First-principles data

At the DFT-PBEsol level, an isolated Cu adatom on Mo(110) with 25% Bi in the top layer (remark: the same calculation in r2SCAN+rVV10 missed its lab check on metal adatoms; the added element's arrangement is assumed) shows an E_ads (vs. isolated atom, negative = bound) of -3.262 eV.
According to r²SCAN+rVV10, a single Ru adatom on Cu(100) with a quarter monolayer of N (remark: this method missed its lab check on metal adatoms; the added element's arrangement is assumed) has an E_ads (vs. isolated atom, negative = bound) of -4.576 eV.